Calculated properties

La<sub>2</sub>P(331) [Fm-3m, no. 225]; r2SCAN+rVV10; E<sub>surf</sub> 1.1 J m⁻²
Tl-doped Cu (dilute limit, +1.5 GPa, 430 °C); PBEsol barriers and modes in the five-frequency model (remark: positive pressure is hydrostatic tension); log₁₀ solute diffusivity (cm²/s) -14.23
AgCl<sub>6</sub>Cs<sub>2</sub>Sb double perovskite; DD-r2SCANH with spin-orbit coupling; calculated bandgap 2.9 eV
LiPt<sub>2</sub> [P6<sub>3</sub>/mmc, no. 194]; GGA-PBE; calculated bandgap 0.0 eV
CsCl-type RhYb; r2SCAN+rVV10; net magnetization 0.3 Bohr magnetons per atom
CF<sub>2</sub>OTh<sub>2</sub> [P-4m2, no. 115]; r2SCAN+rVV10; formation energy per atom -3.1 eV atom⁻¹
Si-polar (111) surface of zinc-blende SiC with CN at two-thirds of the sites and arsenic at the rest; VASP (PBE); grafting energy (ΔE<sub>graft</sub>) 0.544 eV per site; ionisation potential I<sub>p</sub> 9.56 eV; E<sub>vac</sub> − E<sub>CBM</sub> 8.21 eV
S<sub>2</sub>SnSr [P2<sub>1</sub>/c, no. 14]; r2SCAN+rVV10; formation energy per atom -1.5 eV atom⁻¹
LiPtInSn [F-43m]; r2SCAN+rVV10; net magnetization 0.0 Bohr magnetons per atom
La<sub>3</sub>Si<sub>2</sub>(001) [P4/mbm, no. 127]; GGA-PBE; E<sub>surf</sub> 0.9 J m⁻²
Ni6Co3S8 [R-3m]; GGA-PBE; largest atom-resolved magnetic moment 0.86 μB; magnetization 0.06 T; Fermi-level spin polarization magnitude 29 %; ferromagnetic stabilization energy relative to the lowest competing magnetic order 18 meV per magnetic atom
Al<sub>20</sub>BaTi<sub>2</sub> [Fd-3m, no. 227]; r²SCAN; net magnetization 0.0 Bohr magnetons per atom